Simulation summary

Crystal & Symmetry & System & Theory & Remark & Result \\
\hline
Ir$_{2}$FeSr$_{6}$O$_{12}$ & C2/m & - & r2SCAN+U & - & average self-force constant of Sr 105 N/m; average self-force constant of Fe 223 N/m; average self-force constant of Ir 683 N/m; average self-force constant of O 162 N/m \\
CuLaTeS & P2$_{1}$/c & p-type transport & r2SCAN with spin–orbit coupling & The undoped crystal's own electrons and holes change the coefficient by 10 μV/K or more up to 10¹⁸ per cm³ at 600 K and up to 10¹⁹ at 900 K, and the second set's often at heavier doping and lower temperature too. Those values hang on the gap, and on giving electrons and holes the same relaxation time. r2SCAN usually makes a gap too narrow. HSE06 gives these bands a gap of 0.87 eV & maximum PF/τ at room temperature 4.1 ×10¹⁰ W/(m K² s); maximum PF/τ at 600 K 13 ×10¹⁰ W/(m K² s); maximum PF/τ at 900 K 22 ×10¹⁰ W/(m K² s) \\
Al$_{3}$PtCa$_{3}$Ge$_{2}$ & P-62m & - & r²SCAN & - & plasma frequency ω$_{p}$ 3.3 eV; v$_{F}$,rms 0.54 ×10⁶ m/s; logarithmic moment ω$_{ln}$ of the Eliashberg function 21 meV; Allen–Dynes root-mean-square phonon frequency ω$_{2}$ 24 meV; λ⟨(ħω)²⟩ 170 meV²; phonon energy at which the cumulative electron-phonon coupling λ(ω) reaches half its total 23 meV \\
La2O2Te & I4/mmm & at 300 K & r²SCAN & - & κ-weighted median phonon group velocity for transport along the most conductive direction 1.7 km/s; τ$_{median}$ of heat carriers along the axis of largest κ 11 ps \\